Q: What does r²SCAN+U give for SrW2O6 [C2/m]?
A: The average volume per atom is 14.4 Å3/atom.

Task: estimate the r2SCAN meta-GGA result for Ca$_{5}$Mo$_{2}$Re$_{6}$O$_{32}$ [P$\bar{1}$, triclinic].
Answer: average volume per atom 18.4 Å3/atom

Task: estimate the r2SCAN meta-GGA result for TiSiAs [Pnma, orthorhombic].
Answer: average volume per atom 15.8 Å3/atom

Q: What does r2SCAN meta-GGA give for PtSi$_{2}$ [Pnnm, orthorhombic]?
A: The average volume per atom is 16.0 Å3/atom.